DFT-LDA predicts that a sheet of Cl4FeNi (C2/m) (1-layer-thick film) has a largest spin moment on one atom of 3.540 μB.